DFT results

TaI_ads + H_ads -> Ta_ads + HI_ads on Al3Ta(110) (Al-terminated) by r2SCAN+rVV10//rev-vdW-DF2 (remark: the same calculation in rev-vdW-DF2 missed its lab check; a lower minimum lies just before the saddle) → activation barrier with respect to the separately adsorbed reactants 2.29 eV
H-terminated Si(111) with one H per top-layer Si atom, etch step (*Si)SiBr3 → *SiBr + SiBr2(g) (SiBr2 leaving), 1.15 nm² cell by r2SCAN+rVV10 (remark: this method missed its lab check on barriers) → activation barrier 1.72 eV, reverse barrier height referenced to the adsorbed products 0.25 eV, largest cumulative energy rise from any state to a later one on the reaction and desorption pathway 1.80 eV
elementary step CCHCHCHCHC* + * → CHCHCHC* + CHC* on Si-terminated TiSi2(111) in the C54 phase by harmonic transition-state theory on r2SCAN+rVV10//rev-vdW-DF2 (remark: the same calculation in rev-vdW-DF2 missed its lab check on barriers; the barrier may be far too high, as the path may not begin at the reactant's lowest pose) → log₁₀ of the forward rate constant k_f (s⁻¹) at 200 °C 2.1, log₁₀ of the forward rate constant k_f (s⁻¹) at 300 °C 4.1, log₁₀ of the forward rate constant k_f (s⁻¹) at 400 °C 5.4
an adatom of K on free-standing monolayer 1T-ZrS2 by r2SCAN+rVV10+SOC (remark: a shallow level, mostly set by the cell's size; depends on the cell's size; such values missed their lab check) → transition level ε(+/0) measured from the VBM 1.30 eV, transition level ε(+/0) measured down from the CBM 0.20 eV, (+1/0) charge transition level relative to the vacuum level -5.46 eV
gas-phase reaction Ir(C5Me5)(C2H4)2 → Ir(C5Me5)(C2H4) + C2H4 by a collision-limit estimate on r2SCAN-D4//PBE0-D3(BJ) (remark: not checked against measurements) → maximum possible log10 k∞ at 200 °C, k∞ in s⁻¹ -2.7, maximum possible log10 k∞ at 300 °C, k∞ in s⁻¹ 1.1, maximum possible log10 k∞ at 400 °C, k∞ in s⁻¹ 3.7
polar orthorhombic ZrO2 (No. 29) with Y on 6.25% of cation sites, filling adjacent cation planes perpendicular to the b axis one after another, and compensating vacancies on 1.56% of O sites, stress-free, Zr30Y2O63 cell, lowest unconstrained path found for polarization reversal in 32 formula units by DFT-LDA (remark: not checked against measurements) → polarization switching barrier 13.8 meV per formula unit
the gas-phase reaction MoO2Br2 + Si(NH2)(OSiH3)3 → MoO2(NHSi(OSiH3)3)Br + HBr, second reactant: a molecular model of an amino group on oxide; surface modeled: silicon oxynitride by ωB97M-V//ωB97X-D3(BJ) (remark: another of the model's groups binds in the highest saddle, which may lie too low) → Eckart transmission coefficient for the highest-energy transition state at 100 °C 1, Eckart transmission coefficient for the highest-energy transition state at 200 °C 1, Eckart transmission coefficient for the highest-energy transition state at 300 °C 1, Eckart transmission coefficient for the highest-energy transition state at 400 °C 1
initially bare MgO(100), after adsorbing 2.8 HBr per nm², 1.41 nm² cell by r2SCAN+rVV10 (remark: a rebuilt layer, which a real surface needn't reach; from a provisional projection) → average ICOHP of the intact Mg–O back bonds before surface modification (lifted surface Mg bonded to 4 added Br) -1.41 eV, mean ICOHP per surviving Mg–O back bond on the modified surface (lifted surface Mg bonded to 4 of the added Br atoms) -1.32 eV
gas-phase ion-pair formation e⁻ + SiCl2(OMe) → SiCl2⁻ + OCH3⁺ (rearranged) + e⁻ by r2SCAN-D4//ωB97X-D3(BJ) (remark: not checked against measurements) → thermochemical threshold at 0 K 9.21 eV
breakup of the gaseous Si(OSiH3)⁺ ion into a singly charged silicon cation and neutral SiH3O by ωB97M-V//ωB97X-D3(BJ) (remark: not checked against measurements) → fragmentation energy at 0 K 7.07 eV
amorphous Si3N4 with surface densities of 4.3 NH2 and 4.3 NH per nm², reaction N-H* + Hf(MeCp)2Me2 → N-Hf(MeCp)2Me* + CH4 (Hf(MeCp)2Me2 = dimethylbis(methylcyclopentadienyl)hafnium), 2.33 nm² cell by HSE06-D3(BJ)//r2SCAN+rVV10 (remark: r2SCAN+rVV10 missed its lab check on barriers; its edge-sharing tetrahedra may be unusually reactive; one patch of a glass that a learned potential made; the slab has a lower form) → activation barrier from the adsorbed state 0.98 eV, ΔE_TS (vs. separated reactants) -0.03 eV
gas-phase reaction AsF2 → AsF + F by a collision-limit estimate on r2SCAN-D4//PBE0-D3(BJ) (remark: not checked against measurements) → maximum possible log10 k∞ at 200 °C, k∞ in s⁻¹ -33.3, maximum possible log10 k∞ at 300 °C, k∞ in s⁻¹ -24.7, maximum possible log10 k∞ at 400 °C, k∞ in s⁻¹ -18.6
CoO (R3m) by RPBE//rev-vdW-DF2 (remark: not checked against measurements; has imaginary modes; open d shells are described poorly without a U) → harmonic formation free energy at 200 °C relative to solid Co and gaseous O2 at 1 bar -0.438 eV/atom, harmonic formation free energy at 300 °C relative to solid Co and gaseous O2 at 1 bar -0.402 eV/atom, harmonic formation free energy at 400 °C relative to solid Co and gaseous O2 at 1 bar -0.366 eV/atom
amorphous TiO2 with 4.1 OH per nm², reaction O-H* + Hf(NMe2)4 → O-Hf(NMe2)3* + HNMe2 (Hf(NMe2)4 = tetrakis(dimethylamido)hafnium) at a full inhibitor layer of pyridine (bound by pyridine + H* → C5H6N*; 1.4 per nm²), less one molecule per cell,, 1.46 nm² cell, gas at 10 Pa by transition-state theory on optB88-vdW//r2SCAN+rVV10 (remark: not checked against measurements; from a constrained structure, not a true saddle; one patch of a glass that a learned potential made; with estimated vibrations) → base-10 logarithm of the per-site net rate in s⁻¹ at 150 °C, assuming no competing reactions 4.1, base-10 logarithm of the per-site net rate in s⁻¹ at 250 °C, assuming no competing reactions 4.1, base-10 logarithm of the per-site net rate in s⁻¹ at 350 °C, assuming no competing reactions 4.0
reaction Ru(tmm)(CO)3(g) + 2 N2H4(g) → Ru(s) + 2 C2H4(g) + 3 CO(g) + 3 H2(g) + 2 N2(g), tmm: trimethylenemethane by ωB97M(2) with measured sublimation enthalpies (remark: the same calculation in ωB97M-V missed its lab check) → Δ_rH(298 K) 0.25 eV
clean surface of amorphous HfO2, reaction Hf(HCOO)* + HCOOH(g) → Hf(HCOO)2* + H* (on O) at a top Hf atom (originally bonded to 5 O), 1.19 nm² cell by rev-vdW-DF2//r2SCAN+rVV10 (remark: not checked against measurements; a state may be metastable; one patch of a glass that a learned potential made) → reaction energy of ligand uptake -1.54 eV
AlMe2Cl adsorbed on zinc-blende ZnS(110), with one H2S for each top Zn, a third of them split into SH and H, coverage 0.82 per nm², intact by RPBE-D3//r2SCAN+rVV10 (remark: not checked against measurements) → adsorption energy relative to ½ [AlMe2Cl]2 -0.57 eV
gas-phase dissociative ionization e⁻ + Ge(OH)(acac) → Ge(acac)⁺ + OH + 2 e⁻, acac: acetylacetonato by B2GP-PLYP-D3(BJ)//ωB97X-D3(BJ) (remark: not checked against measurements) → thermochemical threshold at 0 K 9.82 eV
a-InGaO (In:Ga = 3:1), Ga atom (bonded to 4 O at 1.81 to 1.88 Å), defect-free, quenched sample 2 by r²SCAN (remark: such values missed their lab check; a learned potential made the glass) → NQCC C_Q for Ga-71 18.3 MHz, EFG tensor asymmetry 0.24
MoO2Br2 adsorbed on Zn-precovered Mo(110) with 14.3 Zn atoms per nm², 1.12 nm² cell by rev-vdW-DF2 → shortest interfacial Mo–Zn bond, adsorbate Mo to surface Zn 2.66 Å, shortest interfacial Br–Zn bond, adsorbate Br to surface Zn 2.53 Å, shortest interfacial O–Zn bond, adsorbate O to surface Zn 2.00 Å, r_max(Mo–Br), adsorbate-internal bonds 2.74 Å, r_max(Mo–O), adsorbate-internal bonds 1.79 Å
Cl substituting for Ru at the Σ5 (210)[001] symmetric tilt grain boundary in CsCl-type RuAl, one solute atom per 1.19 nm² by GGA-PBEsol (remark: not checked against measurements) → minimum segregation energy over all sites, relative to a substitutional site in bulk RuAl (negative if bound) -1.45 eV
4H-SiC, rhodium interstitial (Rh_i), net spin 0 μB at charge +3 and 1 μB at charge +2 by r²SCAN (remark: such values missed their lab check) → relaxation energy in charge state +3, from the equilibrium geometry of charge state +2 0.39 eV, S_HR in charge state +3, from the geometry of charge state +2 6.1, effective phonon energy ħΩ in charge state +3, along the +3/+2 configuration coordinate 56 meV, relaxation energy in charge state +2, from the equilibrium geometry of charge state +3 0.35 eV, S_HR in charge state +2, from the geometry of charge state +3 5.8, effective phonon energy ħΩ in charge state +2, along the +3/+2 configuration coordinate 52 meV
Al(acac)I adsorbed on Al/Co-terminated CoAl(110), acac: acetylacetonate by rev-vdW-DF2 (remark: a pose with a barely broken bond is lower; some starts fell apart, so it may be short-lived) → shortest interfacial Al–Co bond, adsorbate Al to surface Co 2.27 Å, shortest interfacial I–Co bond, adsorbate I to surface Co 2.70 Å, largest C-C bond length inside the adsorbate 1.49 Å, d(Al–O) in the adsorbate 1.84 Å, d(C–O) in the adsorbate 1.30 Å, d(Al–I) in the adsorbate 2.73 Å
P substituting for one Si atom at a depth of 2.5 Å in Si-terminated tetragonal MoSi2(112) by BEEF-vdW on rescaled rev-vdW-DF2 geometries (remark: the same calculation in rev-vdW-DF2 missed its lab check on pure metals) → ΔE_sub (P from PH3(g) − 3/2 H2(g), Si to Si(s)) -0.11 eV, segregation energy E_seg with respect to the same type of site at a depth of 4.4 Å (negative if this site is favoured) -0.02 eV